First-principles data

According to r²SCAN, the (112) surface of Hf3CuGa3 (Cmcm) has a work function of 4.16 eV.
According to r²SCAN+rVV10, 1T-TiSeS has an exfoliation energy of 21.2 meV Å⁻².
At the r²SCAN level, Pd3NiCaO8 (R-3m) shows a maximum local magnetic moment of 1.67 μB, a μ_0M_s of 0.00 T and a ferromagnetic stabilization energy relative to the lowest competing magnetic order of -3 meV per magnetic atom.
At the HSE level, Cu2BaO2 (I41/amd) shows a calculated lowest direct bandgap of 2.60 eV and a calculated SOC-corrected band gap of 2.57 eV.